Simulation summary

HfSiO4 (Ima2), +1% uniaxial strain along [100], other dimensions held by AM05 => electron band mass 2.15 mₑ
SbGaSe2Te (C2/m, no. 12), +2% biaxial strain in the (100) plane by r²SCAN+D3(BJ) (remark: doubtful) => strain energy 5.350 meV per atom
Pb5STe4 (C2/m, no. 12) by MACE-MPA-0 (machine-learned potential) => ΔHf -0.44 eV atom⁻¹
InGa3O6 (R-3), R-3 order with 50% unlike pairs by LDA (remark: doubtful: it includes the strain energy of another functional's geometry) => configurational energy (R3 ordering taken as zero) 9.874 meV per atom
Pb5CdTe6 (C2/m, no. 12) by GFN1-xTB (tight binding) => Hill-averaged shear modulus GH 31.81 GPa, Young's modulus (Voigt–Reuss–Hill average) 83.38 GPa
HfWS2Se2 (P3m1, no. 156), at 0.5 GPa by optB88-vdW => density of states within about 0.4 eV of the Fermi energy 0.186 states/eV per atom
GeSiO4 (C2, no. 5), at 4 GPa by r²SCAN+rVV10 => electron band mass 0.52 mₑ
Hg4S3Te (I-42m, no. 121), Fmm2 order by LDA => K0 57 GPa